First-principles data

* Rh(cyclo[CCHCHCHCH])* on Rh(111): rev-vdW-DF2 shortest bond from adsorbate Rh to surface Rh 2.55 Å, shortest C–Rh bond length between adsorbate and surface 2.06 Å, intramolecular Rh–C bond length of the adsorbed species 1.99 Å, longest carbon-carbon bond length in the adsorbate 1.49 Å